(1 0 0)-oriented As2BaCdSr surface (Cmc21), t_film = 4.5 Å / DFT-PBEsol / surface energy 0.72 J m-2